First-principles data

orthorhombic Ti₆AlSnO in Pmn2₁ | r²SCAN | average volume per atom: 15.6 Å^3/atom
Be3TaN3 in P-6m2 | r²SCAN | average volume per atom: 8.0 Å^3/atom
orthorhombic LaRu₂SbN in Cmcm | r²SCAN | average volume per atom: 18.0 Å^3/atom
cubic RbBa₇Sc₄Nb₄O₂₄ in P4̄3m | r²SCAN | average volume per atom: 14.0 Å^3/atom